First-principles data

According to r²SCAN+rVV10 on r²SCAN geometries, cleavage fracture on (100) planes in CuAu (space group P4/mmm, #123) (L1_0 structure, cleaved at an interlayer spacing of 2.01 Å, mixed Cu-Au termination on both surfaces) (remark: not checked against measurements) has a relaxed work of separation (both faces together, in the 1×1 cell) of 3.17 J/m², a rigid work of separation (both faces together, unrelaxed) of 3.22 J/m² and a peak traction (in rigid separation, estimated at r2SCAN's peak opening) of 20.3 GPa. According to r2SCAN, brittle cleavage along a (0001) sheet of Ir solutes occupying Ru lattice sites in ruthenium metal (Ru) (space group P63/mmc, #194) (3.95 Ir atoms/nm² (1 per 4 primitive surface cells), charge-neutral supercell, cleaved between atomic layers 2.13 Å apart) (remark: not checked against measurements) has a relaxed work of separation (both faces together) of 5.61 J/m². According to r²SCAN+rVV10 on r²SCAN geometries, cleavage fracture on (110) planes in gallium(III) nitride (GaN) (space group F-43m, #216) (gallium and nitrogen in the top layer of each fracture surface, split between planes spaced 1.59 Å apart) (remark: not checked against measurements) has a relaxed work of separation (both faces together, in the 1×1 cell) of 4.46 J/m², a rigid work of separation (both faces together, unrelaxed) of 5.54 J/m² and a peak traction (in rigid separation, estimated at r2SCAN's peak opening) of 40.0 GPa. At the r²SCAN+rVV10 on r²SCAN geometries level, cleavage fracture on (111) planes in beryllium telluride (BeTe) (space group F-43m, #216) (cut with steps, periodic cell with sides 8.01 and 8.01 Å and included angle 60°) (remark: not checked against measurements; may depend on the slab's thickness) shows a relaxed work of separation (both faces together, for the lowest structure found in r2SCAN) of 1.501 J/m². At the RPBE on rescaled r²SCAN geometries level, cleavage fracture on (110) planes in CuZn (space group Pm-3m, #221) (copper and zinc in the top layer of each fracture surface, split between planes spaced 2.06 Å apart) (remark: not checked against measurements) shows a relaxed work of separation (both faces together, in the 1×1 cell) of 1.85 J/m², a rigid work of separation (both faces together, unrelaxed) of 1.895 J/m² and a peak traction (in rigid separation, estimated at r2SCAN's peak opening) of 14.5 GPa. At the PBEsol on rescaled r²SCAN geometries level, cleavage fracture on (110) planes in vanadium metal (V) (space group Im-3m, #229) (cut across the 2.11 Å interlayer gap) (remark: not checked against measurements; may be of another magnetic state) shows a relaxed work of separation (both faces together, in the 1×1 cell) of 5.36 J/m², a rigid work of separation (both faces together, unrelaxed) of 5.50 J/m² and a peak traction (in rigid separation, estimated at r2SCAN's peak opening) of 31.6 GPa. At the PBEsol on rescaled r²SCAN geometries level, cleavage fracture on (100) planes in zirconium oxide (ZrO2) (space group P42/nmc, #137) (tetragonal structure, cleavage between layers 1.80 Å apart, with Zr and O in the outermost layer of each surface) (remark: not checked against measurements; may depend on the slab's thickness) shows a relaxed work of separation (both faces together, in the 1×1 cell) of 2.65 J/m². According to RPBE on rescaled r²SCAN geometries, cleavage fracture on (10-10) planes in magnesium metal (Mg) (space group P63/mmc, #194) (cut across the 1.83 Å interlayer gap) (remark: not checked against measurements) has a relaxed work of separation (both faces together, in the 1×1 cell) of 1.162 J/m², a rigid work of separation (both faces together, unrelaxed) of 1.182 J/m² and a peak traction (in rigid separation, estimated at r2SCAN's peak opening) of 6.67 GPa. According to PBEsol on rescaled r²SCAN geometries, cleavage fracture on (100) planes in boron nitride (BN) (space group F-43m, #216) (complementary B- and N-terminated surfaces, initial interplanar distance 0.90 Å at the cleavage plane) (remark: not checked against measurements; may depend on the slab's thickness) has a relaxed work of separation (both faces together, in the 1×1 cell) of 18.09 J/m² and a rigid work of separation (both faces together, unrelaxed) of 18.58 J/m². At the PBEsol on rescaled r²SCAN geometries level, cleavage fracture on (111) planes in titanium monocarbide (TiC) (space group Fm-3m, #225) (complementary C- and Ti-terminated surfaces, initial interplanar distance 1.25 Å at the cleavage plane) (remark: not checked against measurements; the clean faces are a reconstruction, which may need heat to form; may be of another magnetic state) shows a relaxed work of separation (both faces together, in the 1×1 cell) of 10.81 J/m². According to r2SCAN, cleavage fracture on (111) planes in titania (TiO2) (space group P42/mnm, #136) (rutile structure, corrugated cleavage with 0.24 Å interlock, O termination on both fracture faces) (remark: not checked against measurements; may depend on the slab's thickness; the clean faces are a reconstruction, which may need heat to form) has a relaxed work of separation (both faces together, in the 1×1 cell) of 2.56 J/m². At the PBEsol on rescaled r²SCAN geometries level, brittle cleavage along a (100) sheet of Ag solutes occupying Mo lattice sites in molybdenum (Mo) (space group Im-3m, #229) (2.52 Ag atoms/nm² (1 per 4 primitive surface cells), charge-neutral supercell, cleaved between atomic layers 1.58 Å apart) (remark: not checked against measurements; may be of another magnetic state) shows a relaxed work of separation (both faces together) of 5.93 J/m². According to r²SCAN+rVV10 on r²SCAN geometries, brittle cleavage along a (111) sheet of Al solutes occupying Cu lattice sites in copper (Cu) (space group Fm-3m, #225) (9.04 Al atoms/nm² (1 per 2 primitive surface cells), charge-neutral supercell, cleaved between atomic layers 2.06 Å apart) (remark: not checked against measurements) has a relaxed work of separation (both faces together) of 3.26 J/m². At the r²SCAN+rVV10 on r²SCAN geometries level, cleavage fracture on (100) planes in nickel monosilicide (NiSi) (space group Pnma, #62) (MnP-type cell with c > a > b, cleaved at a 0.73 Å layer spacing, leaving Si atoms topmost on each face) (remark: not checked against measurements; may depend on the slab's thickness) shows a relaxed work of separation (both faces together, in the 1×1 cell) of 5.26 J/m². According to r2SCAN, cleavage fracture on (11-20) planes in zinc metal (Zn) (space group P63/mmc, #194) (stepped cleavage surface, 4.52 Å × 9.84 Å surface cell) (remark: not checked against measurements; may depend on the slab's thickness) has a relaxed work of separation (both faces together, for the lowest structure found in r2SCAN) of 1.576 J/m². At the PBEsol on rescaled r²SCAN geometries level, cleavage on the (111) plane of Nb (space group Im-3m) (cut between atomic planes 0.95 Å apart) (remark: not checked against measurements; may be of another magnetic state) shows a relaxed work of separation (both faces together, in the 1×1 cell) of 5.28 J/m², a rigid work of separation (both faces together, unrelaxed) of 5.97 J/m² and a peak traction (in rigid separation, estimated at r2SCAN's peak opening) of 31.1 GPa.